Computed values

[LAK on r²SCAN geometries] Sn-doped 4H-SiC (P6₃mc, 3.0×10²¹ cm⁻³, 6.25% of Si sites substituted), ordered neutral h-site dopants, 4 C neighbors, undoped-host lattice (r2SCAN), site sym. 3m, w/o SOC (remark: not checked against measurements; another form is close in energy, and other methods may prefer it): shift of the valence band edge on doping (aligned at the host's cores) = 0.176 eV, spectral weight kept by the valence band edge = 71 %, share of the valence band edge on Sn = 13 %, shift of the conduction band edge on doping (aligned at the host's cores) = 0.063 eV, spectral weight kept by the conduction band edge = 95 %, share of the conduction band edge on Sn = 4.6 %
[HSE06 on r²SCAN geometries] Mg-doped InGaZnO4 (R3m, 11.1% of Zn sites substituted, 1.4×10²¹ cm⁻³), periodically doped crystal, Ga and Zn segregated by layer, neutral dopants, cell held at the pristine r2SCAN size and shape, no spin-orbit interaction (remark: not checked against measurements): shift of the valence band edge on doping (aligned at the host's cores) = -0.057 eV, spectral weight kept by the valence band edge = 92 %, share of the valence band edge on Mg = 0.2 %, shift of the conduction band edge on doping (aligned at the host's cores) = 0.034 eV, spectral weight kept by the conduction band edge = 100 %, share of the conduction band edge on Mg = 0.4 %
[TASK on r²SCAN geometries] InGaZnO4 (R3m) with Nb on 25% of the Ga sites (3.1×10²¹ cm⁻³), crystal with Ga and Zn in separate layers, periodic array of neutral dopants, at the undoped r2SCAN lattice, site symmetry m, no spin-orbit coupling (remark: not checked against measurements; another form is close in energy, and other methods may prefer it; its carriers are neither clearly free nor bound): shift of the valence band edge on doping (aligned at the host's cores) = -0.096 eV, spectral weight kept by the valence band edge = 96 %, share of the valence band edge on Nb = 0.8 %, spin splitting of the valence band edge (minority minus majority) = 0.028 eV, shift of the conduction band edge on doping (aligned at the host's cores) = 0.020 eV, spectral weight kept by the conduction band edge = 87 %
[TASK on r²SCAN geometries] Si3Ge (P-4m2) with Bi on 2.08% of the Si sites (7.5×10²⁰ cm⁻³), ordered alloy, periodic array of neutral dopants, site beside 2 Si and 2 Ge, at the undoped r2SCAN lattice, site symmetry mm2, no spin-orbit coupling (remark: not checked against measurements; another form is close in energy, and other methods may prefer it): shift of the valence band edge on doping (aligned at the host's cores) = -0.031 eV, spectral weight kept by the valence band edge = 98 %, share of the valence band edge on Bi = 2.8 %, shift of the conduction band edge on doping (aligned at the host's cores) = -0.052 eV, spectral weight kept by the conduction band edge = 98 %, share of the conduction band edge on Bi = 1.7 %
[TASK on r²SCAN+rVV10 geometries] 2H-phase MoSe2 (P63/mmc) with 2% Re-for-Mo substitution (dopant concentration 3.2×10²⁰ cm⁻³), layered bulk, neutral dopants in a periodic supercell, undoped r2SCAN+rVV10 lattice parameters, without SOC (remark: not checked against measurements; its carriers are neither clearly free nor bound): shift of the valence band edge on doping (aligned at the host's cores) = -0.017 eV, spectral weight kept by the valence band edge = 99 %, share of the valence band edge on Re = 1.0 %, spin splitting of the valence band edge (minority minus majority) = 0.015 eV
[LAK on r²SCAN geometries] Si3Ge (P-4m2) with Sn on 2.08% of the Si sites (7.5×10²⁰ cm⁻³), ordered alloy, periodic array of neutral dopants, site beside 2 Si and 2 Ge, at the undoped r2SCAN lattice, site symmetry mm2, no spin-orbit coupling (remark: not checked against measurements; another form is close in energy, and other methods may prefer it): shift of the valence band edge on doping (aligned at the host's cores) = 0.034 eV, spectral weight kept by the valence band edge = 98 %, share of the valence band edge on Sn = 3.7 %, shift of the conduction band edge on doping (aligned at the host's cores) = 0.001 eV, spectral weight kept by the conduction band edge = 98 %, share of the conduction band edge on Sn = 1.8 %
[r²SCAN] GaAs (F-43m) with 6.25% of the Ga atoms replaced by Mg (1.4×10²¹ cm⁻³), neutral dopants on a regular lattice, r2SCAN cell of the dopant-free crystal, SOC off (remark: not checked against measurements): shift of the valence band edge on doping (aligned at the host's cores) = 0.083 eV, spectral weight kept by the valence band edge = 97 %, share of the valence band edge on Mg = 0.7 %, shift of the conduction band edge on doping (aligned at the host's cores) = 0.177 eV, spectral weight kept by the conduction band edge = 91 %, share of the conduction band edge on Mg = 0.4 %
[HSE06 on r²SCAN geometries] Sb-doped 4H-SiC (P6₃mc, 1.3×10²¹ cm⁻³, 2.78% of Si sites substituted), r2SCAN cell dimensions of the dopant-free crystal, periodic neutral dopants, k site 4-fold coordinated by C, local point group 3m, spin-orbit effects excluded (remark: not checked against measurements; another form is close in energy, and other methods may prefer it): shift of the valence band edge on doping (aligned at the host's cores) = -0.049 eV, spectral weight kept by the valence band edge = 99 %, share of the valence band edge on Sb = 1.2 %, shift of the conduction band edge on doping (aligned at the host's cores) = -0.133 eV, spectral weight kept by the conduction band edge = 99 %, share of the conduction band edge on Sb = 7.1 %